{"compound": "an isolated pair of neutral Cu and Cd atoms", "system": "lowest electronic state found, head-on collision, by centre-of-mass energy", "method": "scalar-relativistic Hartree-Fock", "remark": "not checked against measurements", "distance of closest approach at 1 eV [Å]": 2.205, "distance of closest approach at 3 eV [Å]": 1.933, "distance of closest approach at 10 eV [Å]": 1.640, "distance of closest approach at 30 eV [Å]": 1.381, "distance of closest approach at 100 eV [Å]": 1.105, "distance of closest approach at 300 eV [Å]": 0.854}
{"compound": "gaseous TaMeCl3", "system": "name: trichloro(methyl)tantalum", "method": "ωB97M-V//ωB97X-D3(BJ)", "remark": "not checked against measurements; a ground state's spin is unsure", "adiabatic electron affinity (EA_a) [eV]": 1.47, "E(neutral) − E(anion) at the anion's equilibrium geometry [eV]": 1.88}
{"compound": "gaseous Se(tBu)Cl", "system": "name: (tert-butyl)chloroselenium", "method": "ωB97X-D3(BJ)", "q_Hirshfeld(Se) [e]": 0.07, "t-butyl Hirshfeld charge [e]": 0.04, "q_Hirshfeld(Cl) [e]": -0.11}
{"compound": "β-Si3N4(0001) (F: 6.0 nm⁻², NH: 6.0 nm⁻²)", "system": "etch step (*N)2(*NH)SiF + HF(g) + H2O(g) → (*N)2SiF2···*NH2 + H2O(g) (HF adding across the Si-N back bond (to *NH), with H2O as the proton's relay), lateral cell size: 1.50 nm²", "method": "transition-state theory on HSE06-D3(BJ)//r2SCAN+rVV10 with a ωB97M-V cluster correction", "remark": "r2SCAN+rVV10 missed its lab check on barriers", "common logarithm of the rate coefficient in s⁻¹ for crossing the barrier from the adsorbed state at 25 °C": -14.1, "common logarithm of the rate coefficient in s⁻¹ for crossing the barrier from the adsorbed state at 250 °C": -3.9, "common logarithm of the rate coefficient in s⁻¹ for crossing the barrier from the adsorbed state at 600 °C": 1.4}
{"compound": "reaction Ni(iPr-amd)2(g) + 6 SiH2Cl2(g) → NiSi2(s) + 2 CH3CH(CH3)NC(CH3)NC(CH3)CH3(g) + 4 SiHCl3(g) + 5 H2(g)", "system": "iPr-amd: N,N'-diisopropylacetamidinate", "method": "optB88-vdW//rev-vdW-DF2", "remark": "this method missed its lab check, putting depositions too far uphill", "reaction energy (electronic) [eV]": -0.35, "Gibbs reaction energy at 200 °C, all gases at 1 bar each [eV]": -3.20, "Gibbs reaction energy at 300 °C, all gases at 1 bar each [eV]": -3.69, "Gibbs reaction energy at 400 °C, all gases at 1 bar each [eV]": -4.19}
{"compound": "gas-phase reaction W(OEt)6 + NH3 → W(NH2)(OEt)5 + EtOH", "method": "transition-state theory on PBE0-D3(BJ)", "remark": "not checked against measurements; the barrier from the reactants' complex may be much higher", "log10 of the rate per molecule in s⁻¹ at a co-reactant partial pressure of 100 Pa and 200 °C": -10.2, "log10 of the rate per molecule in s⁻¹ at a co-reactant partial pressure of 100 Pa and 300 °C": -8.1, "log10 of the rate per molecule in s⁻¹ at a co-reactant partial pressure of 100 Pa and 400 °C": -6.6}
{"compound": "TiO2 (rutile)", "system": "(111) film coherently strained to IrO2, space group C2/m", "method": "r2SCAN+rVV10", "remark": "not checked against measurements; its symmetry isn't settled", "average bond length d_av of Ti [Å]": 1.944, "minimum bond length around Ti [Å]": 1.846, "ECoN(Ti)": 5.8, "maximum displacement d_max of Ti from its ideal site [Å]": 0.16, "maximum displacement d_max of O from its ideal site [Å]": 0.02}
{"compound": "alpha-quartz SiO2", "space_group": "P3221", "system": "Ce on Si's site", "method": "G₀W₀@r2SCAN + r2SCAN relaxation energies", "remark": "less sure for a partly filled d or f shell; a charge may not be stable; an unsure finite-size correction; the carriers may be the host's own; the host's gap may be too narrow; a doubtful quasiparticle; not converged with the cell's size; not checked against measurements", "(2+/+) defect level above the top of the valence band [eV]": 0.54}
{"compound": "gaseous IrMe(CO)", "system": "name: carbonyl(methyl)iridium", "method": "binary-encounter-Bethe (BEB) theory on Hartree-Fock orbitals with an ωB97M-V threshold", "remark": "not checked against measurements; Hartree-Fock's electronic state may differ from DFT's", "maximum total EI cross section [Å²]": 12.5, "E(σ_max) for electron-impact ionization [eV]": 76}
{"compound": "N DB with two Si back bonds and one Ga back bond near the Si3N4/GaN interfaces on the polar faces", "system": "1.3 Å into the amorphous Si3N4 from interface 1, the Ga face, (0001), of GaN against Si3N4, total charge 0, reaction: N-H + H′2 → N-H′ + HH′", "method": "r2SCAN+rVV10", "remark": "one path at one site in one model; an end point may not be fully relaxed; not checked against measurements", "ΔE_IS relative to a lone neutral passivated DB and H2 gas [eV]": 1.09}
{"compound": "intermediate in the aqueous cleavage of the Si-N bond of SiF-NH at a corner of the cage Si4(NH)6, whose other corners bear H (a cluster model of silicon nitride) by acid hydrolysis with H3O⁺", "system": "3 further explicit waters, etchant at 1 mol/L, associative path; at this point: adduct", "method": "ωB97M-V/SMD//B3LYP-D4", "WBI of the Si–N bond to the leaving group": 0.41, "charge of the central Si in Knizia's intrinsic atomic orbital scheme [e]": 1.82, "leaving N atom charge (IAO) [e]": -0.95, "Wiberg bond index of the newly formed Si–O bond": 0.48}
{"compound": "amorphous In-Ga-Zn oxide (In:Ga:Zn = 1:1:4)", "system": "O atom (bonded to 1 In, 1 Ga and 1 Zn; 2.95 Å from the defect) at interstitial H (charge -1; as H on metal; nearest metals In at 1.8 Å, In at 2.0 Å, Zn at 3.0 Å, Zn at 3.0 Å and Zn at 3.2 Å)", "method": "DFT-r2SCAN", "remark": "not checked against measurements; a learned potential made the glass; usually not the lowest form at this charge; includes a lasting rearrangement of the glass; without the cell's charged background, about 0.2 eV higher per unit of positive charge; with the core hole its sign may differ", "initial-state O 1s core-level binding energy shift relative to the O average in the defect-free film [eV]": -0.24, "initial-state O 1s core-level binding energy shift relative to the same atom in the defect-free structure [eV]": 0.00}
{"compound": "wurtzite-structure Al0.67Sc0.33N with 16.7% of its cation sites occupied by La", "system": "Al24Sc16La8N48 SQS (one configuration), (0001) film strained biaxially by +2%, homogeneous +P to -P or reverse switching through the layered hexagonal structure", "method": "DFT-r2SCAN", "remark": "the same calculation in r2SCAN+rVV10 missed its lab check; real films switch at far lower fields", "forward-switching intrinsic E_c, from the steepest gradient of the energy–polarization path [MV/cm]": 18.9, "ideal coercive field from the steepest point of the switching energy profile, backward [MV/cm]": 20.6}
{"compound": "regular Si-Si bond near the SiO2/Si(001) interface (model 3)", "system": "d = 1.6 Å into Si from interface 1, site coordinated by 1 O and 3 Si atoms", "method": "DFT-HSE06", "remark": "one site in one model; this method missed its lab check", "effective Hubbard correlation energy U of the defect at charge +1 [eV]": -0.88}
{"compound": "elemental silicon", "space_group": "Fd-3m", "system": "ordered substitutional alloy with C occupying 1/16 of the Si sites, neutral Si15C supercell, space group F-43m, uniaxial tension along [111], all other stress components relaxed", "method": "DFT-r2SCAN", "remark": "the structure may change to another form before the highest stress", "ε_trans along [1-10] at ε_axial = +20% [%]": -1.8, "ε_trans along [1-10] at ε_axial = +22.5% [%]": -1.9, "ε_trans along [1-10] at ε_axial = +25% [%]": -2.0}
{"compound": "gas-phase reaction Sn(hfac)2 → Sn(hfac) + hfac", "system": "hfac: hexafluoroacetylacetonato", "method": "PBE0-D3(BJ)", "remark": "not checked against measurements", "BDE at 298 K [kJ mol⁻¹]": 357.1, "reaction entropy at 298 K and 1 bar [J/(mol K)]": 210}